Calculated properties

* zinc-blende Sn0.5Ge0.5: GGA-PBEsol (remark: doubtful: it includes the strain energy of another functional's geometry) energy relative to the I-4m2 phase -78.94 meV/atom
* zinc-blende Si0.5Ge0.5 (space group F-43m): PET-OMat-S (machine-learned potential) energy relative to the I-4m2 phase -323.6 meV/atom
* SiGa (space group P6_3/mmc): PW91 (remark: doubtful: it includes the strain energy of another functional's geometry) energy relative to the I-4m2 phase 68.21 meV/atom